Simulation summary

At the r2SCAN with HSE06's shift level, non-crystalline Ta0.44Si0.37Hf0.19O2.22 (remark: a learned potential made the glass) shows a calculated Tauc gap of 5.02 eV and a refractive index n at λ = 633 nm of 1.851. According to r2SCAN with HSE06's shift, non-crystalline In0.87Sn0.13O1.565 (remark: a learned potential made the glass) has a refractive index n at λ = 633 nm of 2.153. At the r2SCAN with HSE06's shift level, non-crystalline Sn0.37Al0.25In0.21W0.17O1.94 (remark: a learned potential made the glass) shows a calculated Tauc gap of 3.60 eV and a refractive index n at λ = 633 nm of 1.978. According to r2SCAN, a-Co89Ta11 (remark: a learned potential made the glass) has a mass density (ρ) of 10.32 g cm⁻³, a mean coordination number of 12.5, an average bond length d_avg of 2.554 Å and a formation energy of 0.0785 eV atom⁻¹. According to r2SCAN with HSE06's shift, amorphous Ga7Se93 (remark: a learned potential made the glass) has a refractive index n at λ = 1550 nm of 2.707. According to r2SCAN+rVV10, non-crystalline Ge8Se17Te75 (remark: a learned potential made the glass) has a mass density (ρ) of 5.424 g cm⁻³, an elastic modulus of 17.7 GPa, a mean coordination number of 2.36, an average bond length d_avg of 2.719 Å and a formation energy of 0.0662 eV atom⁻¹. According to r2SCAN+rVV10, non-crystalline In18Sb6Se76 (remark: a learned potential made the glass) has a mean coordination number of 2.96, an average bond length d_avg of 2.615 Å and a formation energy of -0.231 eV atom⁻¹. At the r2SCAN level, a-B16Co13Cu55Zr16 (remark: a learned potential made the glass) shows a mass density (ρ) of 7.929 g cm⁻³, a mean coordination number of 11.7, an average bond length d_avg of 2.569 Å and a formation energy of -0.0468 eV atom⁻¹. According to r2SCAN, non-crystalline Hf0.71Ba0.17Al0.12OxNy (N/(N+O) = 0.25) (remark: a learned potential made the glass) has a static k value of 17.7. According to r2SCAN, amorphous In70Mg20Sn10 oxide (remark: a learned potential made the glass) has a static k value of 15.3. At the r2SCAN level, non-crystalline Hf0.69Sr0.31O1.69 (remark: a learned potential made the glass) shows a static k value of 15.9. According to r2SCAN with HSE06's shift, non-crystalline Si0.62Al0.22Ca0.16OxNy (N/(N+O) = 0.34) (remark: a learned potential made the glass) has a calculated Tauc gap of 5.36 eV and a refractive index n at λ = 633 nm of 1.736.